At the r²SCAN+rVV10 level, the (210) surface of ZnIn2GeN4 in Pmn21 shows a surface energy of 1.74 J/m².

According to HSE, Cu2Ag2SnP10 in Cm, no. 8 has an energy of formation of -0.13 eV per atom.

At the linear response in r²SCAN level, SrPt2Si in R-3m shows an electron-phonon coupling λ of 0.56.

As measured, Fe2TiO5 (Cmcm) has a density of 4.39 g/cm³ (pseudobrookite, mineral specific gravity). According to r²SCAN+U, pseudobrookite Fe2TiO5 has a density of 4.34 g/cm³ and an energy above competing phases of 28 meV/atom.

According to r²SCAN+U, FeTiO3 in P-1 has a shear modulus of 67 GPa and a Young's modulus of 178 GPa.

At the BEEF-vdW level, AlTiNbO6 in Pc, no. 7 shows a net moment of 0.00 μB per atom.

According to r²SCAN, YHf3N5 in Cmcm has an energy of formation of -1.97 eV per atom.

At the HSE level, AlSi2C2N in P3m1, no. 156 shows a least vertical distance from the electrons' band to the next, near its edge, in HSE06, up to 5 eV of 1.05 eV.

According to r²SCAN+U, CsNi2CoO6 in P-31m, no. 162 has a bulk modulus of 73 GPa.

According to r²SCAN, TiNbB4 in Immm, no. 71 has an energy of formation of -0.96 eV per atom.

At the r²SCAN+rVV10 level, PbGeTeSe in R3m shows a net moment of 0.00 μB per atom.

At the r²SCAN level, Al10Si21As9 in P-4m2, no. 115 shows a density of 2.96 g/cm³, a cohesive energy of 4.25 eV/atom and a states at Fermi level of 0.034 per eV per atom.